Calculated properties

MoSi2 (001)/CuNbO3 (110); r²SCAN+rVV10; shortest distance across: 1.67 Å; interface dipole: -0.47 eV
InP (111)A deposited on AlSb (111)B, lattice match 3; r²SCAN+rVV10 with HSE06 band edges (remark: not checked against measurements); valence offset (film less substrate): -0.60 eV; conduction offset (film less substrate): -0.77 eV
c-BN (110) deposited on PbSe (110); r²SCAN+rVV10 with HSE06 band edges; valence offset (film less substrate): -2.40 eV
fcc Co (100)/FeS2 (100); r²SCAN+rVV10; shortest distance across: 2.20 Å; interface dipole: 0.01 eV